{"formula": "SrMg2Al2", "sg": "I4/mmm", "case": "constrained to the SrMg2In2 lattice", "xc": "HISS", "calculated energy band gap [eV]": 0.0}
{"formula": "CaGeTe2", "sg": "R-3m", "case": "at 4 gigapascals", "xc": "r²SCAN0", "calculated lowest direct bandgap [eV]": 2.630}
{"formula": "Ag2CuSn", "sg": "Amm2", "xc": "r²SCAN", "calculated energy band gap [eV]": 0.0}
{"formula": "CaMgSi3", "sg": "Pmn2_1", "xc": "OFR2", "remark": "doubtful: it includes the strain energy of another functional's geometry", "E_f [eV/atom]": -0.1}